compound & symmetry & system & theory & remark & result \\
\hline
monoclinic Si$_{15}$Cl & Cm & middle pair & B3PW91 & doubtful: the step to a band edge, which was taken from another method's bands, may not hold here & calculated E$_{gap}$ (HOMO-LUMO) 0.000 eV \\
trigonal Al$_3$Ga$_5$N$_7$P & P3m1 & - & HSE03 & - & calculated E$_{gap}$ (HOMO-LUMO) 0.000 eV \\
monoclinic SnGeSSe$_3$ & P2$_1$/m & Cl at the S position, 1 in 4 & LDA & - & calculated E$_{gap}$ (HOMO-LUMO) 0.000 eV \\
stannite HgCu$_2$GeS$_4$ & I$\bar{4}$2m & Be at the Cu position, 1 in 8 & HSE06 & doubtful: a missing or small moment may come from starting with too little spin, or none & calculated E$_{gap}$ (HOMO-LUMO) 0.000 eV \\
monoclinic Ga$_4$In$_2$PAs$_5$ & Cm & - & LDA & - & calculated E$_{gap}$ (HOMO-LUMO) 0.000 eV \\
trigonal AlGaPSb & P3m1 & neutral Al-on-Ga antisite defect (site 3 of 3), 48-atom cell & r2SCAN & - & calculated E$_{gap}$ (HOMO-LUMO) 0.000 eV \\
trigonal ZnBe$_2$BaB$_2$O$_6$F$_2$ & P$\bar{3}$ & N at the O position, 5.56% N & GW (G0W0 from r²SCAN) & - & calculated E$_{gap}$ (HOMO-LUMO) 3.928 eV \\
tetragonal KSb$_4$F$_{13}$ & I$\bar{4}$ & neutral vacant F site (site 3 of 4), 36-atom cell & DD-r²SCANH & - & calculated E$_{gap}$ (HOMO-LUMO) 4.513 eV; total spin moment per cell 1 μ_B; largest atomic spin magnetic moment 0.145 μ_B \\
hexagonal gallium selenide (GaSe) & P$\bar{6}$m2 & Rh at the Ga position (site 1 of 2), 1 in 16 & PBEsol & - & calculated E$_{gap}$ (HOMO-LUMO) 0.000 eV \\
trigonal Bi$_2$Se$_2$ClI & P3m1 & Ge at the Bi position (6-fold site), 1 in 8 & DD-r²SCANH & - & calculated E$_{gap}$ (HOMO-LUMO) 1.013 eV; total spin moment per cell 1 μ_B; largest atomic spin magnetic moment 0.237 μ_B \\
tetragonal Mg$_2$NaRbP$_2$ & P4mm & neutral vacant Rb site, 24-atom cell & DD-RSH-CAM & - & calculated E$_{gap}$ (HOMO-LUMO) 0.000 eV; total spin moment per cell 1 μ_B; largest atomic spin magnetic moment 0.077 μ_B \\
rhombohedral IGZO (InGaZnO$_4$) & R3m & Au at the Zn position, 1 in 4 & AM05+U & - & calculated E$_{gap}$ (HOMO-LUMO) 0.000 eV \\